Simulation summary

PBEsol gives Ca3V2O8 [C2/m] (-2.25% uniaxial strain along [010], other dimensions held) a me* of 1.88 mₑ.
r²SCAN gives wurtzite MgSe (-2.25% uniaxial strain parallel to [112̄0]) a me* of 0.22 mₑ.
PBEsol predicts that O₆ScY₃ [R3] (+1.6% uniaxial strain parallel to [0001]) (remark: doubtful) has a me* of 1.65 mₑ.
HSE06+D3(BJ) predicts that C₉H₇N₃ [P1̄] has a me* of 1.68 mₑ.
PBEsol gives inverse spinel Mg₂O₄Ti [Imma] ((001) biaxial strain, ε = +3%) a me* of 1.63 mₑ.
LDA gives Ga₂S₂Se₃ [Cm] (remark: doubtful) a me* of 0.23 mₑ.
LDA gives O₆ScSr₂Ta [P4/mmm] (remark: doubtful) a me* of 0.41 mₑ.
PBEsol gives Ruddlesden-Popper O₄Sr₂Ti ([110]–[001] shear strain: +1.5%) (remark: doubtful) a me* of 0.59 mₑ.
LMBJ predicts that Li₂MoTe₄ [I4̄2m] (remark: doubtful: the gap is so narrow that the bands may be inverted) has a me* of 0.41 mₑ.
r²SCAN gives MgCd4Zn2Te7 [Imm2] (+2% uniaxial strain along [100], other dimensions held) a me* of 0.11 mₑ.
r²SCAN+D3(BJ) gives CTe₂ [P4₂/mnm] a me* of 0.65 mₑ.
LDA gives hexachlorobenzene (C₆Cl₆) (remark: doubtful) a me* of 4.67 mₑ.
TASK predicts that BaHgKSb [P4̄3m] (remark: doubtful) has a me* of 1.21 mₑ.
v2-sregTM gives MgSc₂Te₄ [Ama2] (remark: doubtful) a me* of 2.08 mₑ.
PBEsol gives MnO₃Sr₂ [C2/c] ((001) biaxial strain, ε = +1%) (remark: not the ground state) a me* of 0.84 mₑ.
PBEsol predicts that BaCl₄Pb [P4/mmm] has a me* of 0.43 mₑ.
MVS predicts that N₉Sb [R3̄] has a me* of 1.52 mₑ.
HSE06 gives Cl₅Hg₂K [Immm] a me* of 0.33 mₑ.
OFR2 predicts that C₆H₉N₃S₂ [P2₁] has a me* of 1.91 mₑ.
r²SCAN+D3(BJ) gives C₂₂H₁₈N₄O₆S₂ [P2₁/c] (+1% uniaxial strain parallel to [100]) (remark: doubtful) a me* of 5.26 mₑ.
GLLB-SC predicts that Ga₂SrTe₄ [Cccm] has a me* of 0.25 mₑ.
PBEsol predicts that As₂GeMg [I4̄2d] (under 0.5 GPa pressure) has a me* of 0.07 mₑ.
vdW-DF-C09 gives HfPtS₈Sn₂ [P3m1] a me* of 0.55 mₑ.
r²SCAN+D3(BJ) predicts that C₂₀H₂₈Br₂O₄ [P2₁/c] (under 4 GPa pressure) (remark: doubtful) has a me* of 5.26 mₑ.
HSE06 gives M-type LuO₄Ta [C2/c] ((100) biaxial strain, ε = -1%) a me* of 1.41 mₑ.
r²SCAN+D3(BJ) predicts that H₃Se₂ [P1] (under 4 GPa pressure) has a me* of 0.30 mₑ.
r²SCAN gives Sc2TaPO8 [Cmmm] (at 6 GPa) a me* of 1.13 mₑ.
rVV10 predicts that Ne [Fm3̄m] (under 4.5 GPa pressure) has a me* of 0.70 mₑ. As measured, Ne (solid, Fm-3m) at ambient pressure has an electron mass of 0.5 m_e (from Wannier series of Xe impurity, impurity exciton spectra).
r²SCAN predicts that BaCdP₂Sr [Cmc2₁] (with the lattice vectors of BaSrZnP₂) (remark: doubtful) has a me* of 0.39 mₑ.
r²SCAN gives rhombohedral KNbO₃ a me* of 0.79 mₑ.
r²SCAN+rVV10 predicts that WTe2 [P-6m2] (-0.5% biaxial strain in the (0001) plane) has a me* of 0.46 mₑ.
r²SCAN predicts that BaC₂MgN₄ [R3̄m] has a me* of 0.74 mₑ.